Calculated properties

1. F7 H1 K2 Ti1 in P2_1/m, S(F) (site 2 of 5), 1-in-28 replacement: DD-r2SCANH (remark: doubtful: the result may have an error that comes from the set-up or the analysis) maximum local spin moment 0.472 Bohr magnetons
2. indium manganese vanadium fluoride InMnVF6 in P312, (11-20) surface plane, 8.2 Å thick film: DFT-PBEsol maximum local spin moment 4.356 Bohr magnetons
3. Br1 C1 Cl1 N2 Sr2 in Cm, S(Cl), 1-in-6 replacement: DFT-HSE06 (remark: doubtful: two programs disagree under PBEsol) maximum local spin moment 0.789 Bohr magnetons
4. gadolinium copper oxide GdCuO2 in R-3m: DFT-HSE06 maximum local spin moment 6.930 Bohr magnetons
5. copper tantalum oxide CuTa2O6 in Imm2: WC maximum local spin moment 0.540 Bohr magnetons
6. cadmium vanadium oxide CdVO3 in Pnma, (100) surface plane, 14.3 Å thick film: DFT-HSE06 maximum local spin moment 0.783 Bohr magnetons
7. lacunar spinel Mo4AlS8 in F-43m: DFT-HSE06 maximum local spin moment 0.199 Bohr magnetons
8. iron copper oxide FeCuO3 in R-3, (0001) surface plane, 13.6 Å thick film: DFT-r2SCAN (remark: not the ground state) maximum local spin moment 1.995 Bohr magnetons